Calculated properties

Q: What does optPBE-vdW give for MgSn5 intermetallic in R32?
A: The average volume per atom is 27.3 Å³/atom.

Task: estimate the WC result for ZnAl4Sb4S in R3m.
Answer: average volume per atom 27.6 Å³/atom

Task: estimate the DFT-r2SCAN result for Cu2SiS3 in Cmc21 (+2.25% biaxial strain in the (010) plane).
Answer: average volume per atom 17.9 Å³/atom

Task: estimate the MS2 result for Ga2BP3 in P3m1 (biaxially strained by -0.75% in the (0001) plane).
Answer: average volume per atom 17.4 Å³/atom